Computed values

Task: estimate the PBEsol on HSE06 geometries result for a vacancy–H defect pair (V_Al–H_i) in w-aluminum nitride (charge 0, spin 1, about Cs symmetry, nucleus: H with 1 N at 1.03 Å, part of the defect, 2.65 Å from the atom with the most spin).
Answer: isotropic ¹H hyperfine coupling a 0.02 MHz, axial ¹H hyperfine coupling b (A∥ = a + 2b) -0.61 MHz and net spin on the atom (in its Voronoi cell) 0.014 electrons

Q: What does HSE06 hybrid DFT give for a vacancy–H defect pair (V_Sr–H_i) in tetragonal strontium titanate (charge 0, spin 1/2, about C1 symmetry, nucleus: H with 1 O at 0.97 Å, part of the defect, 3.6 Å from the atom with the most spin) (remark: this charge is never the stable one; some of the distortion may be the host's own)?
A: The isotropic ¹H hyperfine coupling a is 0.00 MHz, the axial ¹H hyperfine coupling b (A∥ = a + 2b) is 1.48 MHz and the net spin on the atom (in its Voronoi cell) is 0.000 electrons.

Task: estimate the DD-PBE0 on HSE06 geometries result for a Ge–H defect pair (Ge_Al–H_i) in alpha-alumina (charge +1, spin 1/2, about C1 symmetry, nucleus: H with 1 O at 0.99 Å, part of the defect, 3.37 Å from the atom with the most spin) (remark: this charge is never the stable one).
Answer: isotropic ¹H hyperfine coupling a 39.4 MHz, axial ¹H hyperfine coupling b (A∥ = a + 2b) 2.49 MHz and net spin on the atom (in its Voronoi cell) 0.013 electrons

Q: What does PBEsol on HSE06 geometries give for Al on Si's site next to interstitial H in alpha-quartz SiO2 in P3221 (charge -1, spin 1/2, about C1 symmetry, nucleus: H with 6 O at 2.24 to 2.48 Å, 1 Al at 2.44 Å and 1 Si at 2.53 Å, part of the defect and with the most spin) (remark: this charge is never the stable one)?
A: The isotropic ¹H hyperfine coupling a is 1320 MHz, the axial ¹H hyperfine coupling b (A∥ = a + 2b) is 2.26 MHz and the net spin on the atom (in its Voronoi cell) is 0.789 electrons.

Q: What does PBEsol on HSE06 geometries give for interstitial F next to interstitial H in monoclinic ZrO2 in P21/c (charge +1, spin 1/2, about C1 symmetry, nucleus: H with 1 O at 0.97 Å and 1 Zr at 2.42 Å, part of the defect, 4.41 Å from the atom with the most spin)?
A: The isotropic ¹H hyperfine coupling a is 0.23 MHz, the axial ¹H hyperfine coupling b (A∥ = a + 2b) is 0.77 MHz and the net spin on the atom (in its Voronoi cell) is 0.000 electrons.

Q: What does PBEsol on HSE06 geometries give for N on O's site next to interstitial H in monoclinic HfO2 in P21/c (charge -1, spin 1/2, on the O site with 3 Hf at a mean 2.08 Å, about C1 symmetry, nucleus: H with 1 N at 1.03 Å and 2 Hf at 2.39 to 2.48 Å, part of the defect, 2.39 Å from the atom with the most spin) (remark: this charge is never the stable one)?
A: The isotropic ¹H hyperfine coupling a is 5.44 MHz, the axial ¹H hyperfine coupling b (A∥ = a + 2b) is 1.43 MHz and the net spin on the atom (in its Voronoi cell) is 0.011 electrons.

Task: estimate the r2SCAN on HSE06 geometries result for a H–O defect pair (H_i–O_i) in hexagonal lanthanum oxide in P-3m1 (charge 0, spin 1/2, about Cs symmetry, nucleus: H with 1 O at 1.00 Å and 3 La at 2.70 to 2.81 Å, part of the defect, 3.08 Å from the atom with the most spin) (remark: this charge is never the stable one).
Answer: isotropic ¹H hyperfine coupling a -7.87 MHz, axial ¹H hyperfine coupling b (A∥ = a + 2b) 14.0 MHz and net spin on the atom (in its Voronoi cell) 0.013 electrons

Task: estimate the DD-PBE0 on HSE06 geometries result for a H–H defect pair (H_i–H_i) in HfZrO4 (HZO) in Pc (polar orthorhombic phase, Hf and Zr in alternate (001) planes, charge -1, spin 1/2, about C1 symmetry, nucleus: H with 1 H at 0.82 Å, 1 Hf at 2.18 Å and 2 Zr at 2.22 to 2.48 Å, part of the defect, 2.63 Å from the atom with the most spin) (remark: this charge is never the stable one).
Answer: isotropic ¹H hyperfine coupling a 84.0 MHz, axial ¹H hyperfine coupling b (A∥ = a + 2b) 9.95 MHz and net spin on the atom (in its Voronoi cell) 0.139 electrons

Q: What does PBEsol on HSE06 geometries give for a F–H defect pair (F_i–H_i) in wurtzite gallium nitride (charge +1, spin 1/2, about C1 symmetry, nucleus: H with 1 N at 1.02 Å, part of the defect, 1.02 Å from the atom with the most spin) (remark: a lower, rearranged state exists)?
A: The isotropic ¹H hyperfine coupling a is -38.8 MHz, the axial ¹H hyperfine coupling b (A∥ = a + 2b) is 24.5 MHz and the net spin on the atom (in its Voronoi cell) is 0.045 electrons.

Q: What does r2SCAN on HSE06 geometries give for a Si–H defect pair (Si_C–H_i) in 4H-silicon carbide (4H polytype, charge 0, spin 1/2, on the hexagonal site of C, about Cs symmetry, nucleus: H with 2 Si at 1.66 to 1.84 Å, part of the defect and with the most spin) (remark: this charge is never the stable one)?
A: The isotropic ¹H hyperfine coupling a is 509 MHz, the axial ¹H hyperfine coupling b (A∥ = a + 2b) is 3.30 MHz and the net spin on the atom (in its Voronoi cell) is 0.252 electrons.

Task: estimate the PBEsol on HSE06 geometries result for interstitial H in α-quartz GeO2 in P3121 (charge 0, spin 1/2, about C1 symmetry, nucleus: H with 1 O at 0.98 Å, part of the defect, 2.82 Å from the atom with the most spin) (remark: this charge is never the stable one).
Answer: isotropic ¹H hyperfine coupling a 19.0 MHz, axial ¹H hyperfine coupling b (A∥ = a + 2b) 4.38 MHz and net spin on the atom (in its Voronoi cell) 0.017 electrons

Q: What does HSE06 hybrid DFT give for a B–H defect pair (B_Ge–H_i) in zincblende SiGe (an ordered alloy, charge -1, spin 1/2, about C3v symmetry, nucleus: H with 1 B at 1.32 Å and 1 Si at 1.75 Å, part of the defect, 1.75 Å from the atom with the most spin) (remark: this charge is never the stable one; probably depends on the cell's size)?
A: The isotropic ¹H hyperfine coupling a is -29.4 MHz, the axial ¹H hyperfine coupling b (A∥ = a + 2b) is 13.9 MHz, the net spin on the atom (in its Voronoi cell) is 0.068 electrons, the net s spin on the atom (in its PAW sphere) is -0.007 electrons and the net p spin on the atom (in its PAW sphere) is 0.008 electrons.

Task: estimate the HSE06 hybrid DFT result for a N–H defect pair (N_O–H_i) in zircon-type hafnium silicate (charge -1, spin 1/2, about C1 symmetry, nucleus: H with 1 N at 1.03 Å and 1 Hf at 2.39 Å, part of the defect, 2.98 Å from the atom with the most spin) (remark: this charge is never the stable one).
Answer: isotropic ¹H hyperfine coupling a 1.91 MHz, axial ¹H hyperfine coupling b (A∥ = a + 2b) 3.33 MHz and net spin on the atom (in its Voronoi cell) 0.013 electrons

Q: What does PBEsol on HSE06 geometries give for a H–H defect pair (H_i–H_i) in beta-silicon nitride in P63/m (charge -1, spin 1/2, about Cs symmetry, nucleus: H with 1 H at 0.74 Å, part of the defect, 2.84 Å from the atom with the most spin, mean of 2 alike) (remark: this charge is never the stable one)?
A: The isotropic ¹H hyperfine coupling a is -0.34 MHz, the axial ¹H hyperfine coupling b (A∥ = a + 2b) is 1.89 MHz and the net spin on the atom (in its Voronoi cell) is 0.000 electrons.

Task: estimate the HSE06 hybrid DFT result for a vacancy–H defect pair (V_Mg–H_i) in B1 magnesium oxide (charge +1, spin 1, about Cs symmetry, nucleus: H with 1 O at 0.98 Å, part of the defect, 3.14 Å from the atom with the most spin) (remark: HSE06, which gave the structure, may spread the hole too far).
Answer: isotropic ¹H hyperfine coupling a 0.22 MHz, axial ¹H hyperfine coupling b (A∥ = a + 2b) 1.96 MHz and net spin on the atom (in its Voronoi cell) -0.004 electrons

Q: What does PBEsol on HSE06 geometries give for a vacancy of B next to interstitial H in h-BN in P63/mmc (at the measured lattice, charge -1, spin 1/2, about C2v symmetry, nucleus: H with 1 N at 1.02 Å, part of the defect, 1.87 Å from the atom with the most spin)?
A: The isotropic ¹H hyperfine coupling a is -0.08 MHz, the axial ¹H hyperfine coupling b (A∥ = a + 2b) is -7.86 MHz and the net spin on the atom (in its Voronoi cell) is 0.031 electrons.